DFT results

At the r2SCAN on HSE06 geometries level, substitutional Ga on the Zr site next to substitutional F on the O site in baddeleyite (ZrO2) (charge +1, spin 1/2, on the O site with 3 Zr at a mean 2.09 Å, about C1 symmetry, nucleus: Zr with 7 O at 2.03 to 2.30 Å, 2.3 Å from the atom with the most spin) (remark: a lower, rearranged state exists; the isotropic part is numerically unsure by about 3 MHz; the isotropic part lacks core polarization; in a test radical the isotropic part was over 25% off the all-electron value) shows a ⁹¹Zr Fermi contact term A_iso of 7.56 MHz.